DFT results

According to r²SCAN, FrAgCu₂Se₂ (C2/m, #12) (+2% biaxial strain in the (010) plane, other dimensions held) has a lowest optical phonon at the zone centre (negative if imaginary) of 36.84 cm⁻¹, a mean electronic relative permittivity of 4.558 and a long-wavelength refractive index (mean over directions) of 2.135. At the GGA-PBEsol level, BaPdInZn₂ (I4mm, #107) shows a lowest optical phonon at the zone centre (negative if imaginary) of 12.86 cm⁻¹. At the GGA-PBEsol level, Ba₅SrS₂Se₄ (C2/m, #12) shows a lowest optical phonon at the zone centre (negative if imaginary) of 60.50 cm⁻¹. According to HSE, Ca₃MgN (Pm3̄m, #221) has a lowest optical phonon at the zone centre (negative if imaginary) of 162.1 cm⁻¹.